crystal  case  functional  remark  result
free-standing (001) slab of polar orthorhombic (Pca21) Hf₀.₅Zr₀.₅O₂ with 8 cation layers  polar along c, alternating Hf/Zr cation planes, 26 Å² surface cell with 2 O per face exchanged for 2 F each, faces named after the polarization direction as cut  r²SCAN+rVV10  not checked against measurements; the film left that phase as it relaxed, and what it became depends on the search; rough, as the bare film leaves this phase  energy change from the bare film (per O replaced by 2 F, taking up HF and giving off H2O, negative if favorable) -2.840 eV
T-phase (P42/nmc) HfO₂ (001) film with 6 layers of metal ions and vacuum on both sides  Miller indices referred to a 3.6 × 3.6 × 5.2 Å cell, 1 H₂O adsorbed per 25 Å² surface cell on each side  LDA on r²SCAN+rVV10 geometries  the same calculation in r2SCAN+rVV10 missed its lab check; the film left that phase as it relaxed, and what it became depends on the search  energy change from the bare film (per H2O taken up, negative if favorable) -2.650 eV